First-principles data

According to DFT-PBE, hexagonal Ag2InSn intermetallic (#187) (+0.75% uniaxial strain along [0001]) has a mean transverse strain of -0.296 %. At the DFT-PBEsol level, rhombohedral ordered Ga0.4Al0.6P0.4As0.6 (#160) (+1% uniaxial strain along [1-100]) shows a mean transverse strain of -0.245 %. At the DFT-PBEsol level, rhombohedral ordered In0.75Ga0.25P (#160) (+3% uniaxial strain along [0001]) shows a mean transverse strain of -0.651 %. At the DFT-PBE level, rhombohedral ordered Cd0.8Zn0.2Se0.8Te0.2 (#160) (+1% uniaxial strain along [0001]) shows a mean transverse strain of -0.298 %. At the DFT-PBEsol level, tetragonal cobalt zirconium silicide (Co2ZrSi2) (#139) (+1.5% uniaxial strain along [001]) shows a mean transverse strain of -0.401 %. At the DFT-PBEsol level, trigonal lead silicide (PbSi5) (#156) (-1.2% uniaxial strain along [0001]) shows a mean transverse strain of 0.271 %. According to DFT-PBEsol, MgZnO2 (P3m1) (-1.5% uniaxial strain along [0001]) has a mean transverse strain of 0.488 %. According to DFT-PBEsol, GeSi14C (P3m1) (-0.8% uniaxial strain along [11-20]) has a mean transverse strain of 0.195 %. According to DFT-r2SCAN, tetragonal ordered Hf0.2Ti0.8N (#87) (+1% uniaxial strain along [001]) has a mean transverse strain of -0.174 %. According to DFT-PBE, rhombohedral copper indium oxide (CuInO2) (#160) (+1.5% uniaxial strain along [11-20]) has a mean transverse strain of -1.050 %. At the PBE+D3(BJ) level, trigonal ordered MoSe1.5Te0.5 (#156) (+1% uniaxial strain along [11-20]) shows a mean transverse strain of -0.191 %. At the DFT-PBE level, Fe5Co4Pt2Ni3 (P4mm) (-1.5% uniaxial strain along [001]) shows a mean transverse strain of 0.638 %.